Simulation summary

Q: What does DFT (LDA) give for NbWC2 (P4/mmm) (remark: doubtful: it includes the strain energy of another functional's geometry)?
A: The energy of mixing from NbC and WC in the Fm-3m structure is -15.13 meV/atom.